Computed values

| Crystal | Space group | Functional | Result |
|---|---|---|---|
| Ti5VZn2 | I4/mmm, no. 139 | DFT (r2SCAN) | ε2 at 3 eV excluding the intraband (Drude) term 16; ε2 at 5 eV excluding the intraband (Drude) term 6.3 |
| NbMoGaC | P-3m1, no. 164 | DFT (r2SCAN) | ε2 at 3 eV excluding the intraband (Drude) term 20; ε2 at 5 eV excluding the intraband (Drude) term 11 |
| La2SiN3 | Cmce, no. 64 | DFT (r2SCAN) | ε2 at 0.5 eV excluding the intraband (Drude) term 15; ε2 at 0.75 eV excluding the intraband (Drude) term 20; ε2 at 1 eV excluding the intraband (Drude) term 4.1; ε2 at 1.25 eV excluding the intraband (Drude) term 4.7; ε2 at 1.5 eV excluding the intraband (Drude) term 3.1; ε2 at 2 eV excluding the intraband (Drude) term 1.5 |
| La2Pt4AuP3 | P-4m2, no. 115 | DFT (r2SCAN) | ε2 at 3 eV excluding the intraband (Drude) term 14; ε2 at 5 eV excluding the intraband (Drude) term 8.1 |
| Ba2Pt9Al16 | Immm, no. 71 | DFT (r2SCAN) | ε2 at 3 eV excluding the intraband (Drude) term 10; ε2 at 5 eV excluding the intraband (Drude) term 7.2 |
| LaRh2GeSb | P4/nmm, no. 129 | DFT (r2SCAN) | ε2 at 0.5 eV excluding the intraband (Drude) term 65; ε2 at 0.75 eV excluding the intraband (Drude) term 45; ε2 at 1 eV excluding the intraband (Drude) term 30; ε2 at 1.25 eV excluding the intraband (Drude) term 22; ε2 at 1.5 eV excluding the intraband (Drude) term 16; ε2 at 2 eV excluding the intraband (Drude) term 12 |
| V5Mo4Co | P4/mmm | DFT (r2SCAN) | ε2 at 3 eV excluding the intraband (Drude) term 25; ε2 at 5 eV excluding the intraband (Drude) term 15 |
| ZrGa3 | Pm-3m, no. 221 | DFT (r2SCAN) | ε2 at 0.5 eV excluding the intraband (Drude) term 51; ε2 at 0.75 eV excluding the intraband (Drude) term 35; ε2 at 1 eV excluding the intraband (Drude) term 36; ε2 at 1.25 eV excluding the intraband (Drude) term 32; ε2 at 1.5 eV excluding the intraband (Drude) term 21; ε2 at 2 eV excluding the intraband (Drude) term 16 |
| Ca2CoRh4B4 | Fmmm, no. 69 | DFT (r2SCAN) | ε2 at 0.5 eV excluding the intraband (Drude) term 16; ε2 at 0.75 eV excluding the intraband (Drude) term 16; ε2 at 1 eV excluding the intraband (Drude) term 22; ε2 at 1.25 eV excluding the intraband (Drude) term 22; ε2 at 1.5 eV excluding the intraband (Drude) term 29; ε2 at 2 eV excluding the intraband (Drude) term 20 |
| Y4SnC2Bi | P-6m2, no. 187 | DFT (r2SCAN) | ε2 at 3 eV excluding the intraband (Drude) term 7.8; ε2 at 5 eV excluding the intraband (Drude) term 7.7 |
| Sr2Pd6CuGe | C2/m, no. 12 | DFT (r2SCAN) | ε2 at 0.5 eV excluding the intraband (Drude) term 33; ε2 at 0.75 eV excluding the intraband (Drude) term 19; ε2 at 1 eV excluding the intraband (Drude) term 18; ε2 at 1.25 eV excluding the intraband (Drude) term 19; ε2 at 1.5 eV excluding the intraband (Drude) term 20; ε2 at 2 eV excluding the intraband (Drude) term 20 |
| TaRhP | Pnma, no. 62 | DFT (r2SCAN) | ε2 at 3 eV excluding the intraband (Drude) term 18; ε2 at 5 eV excluding the intraband (Drude) term 10 |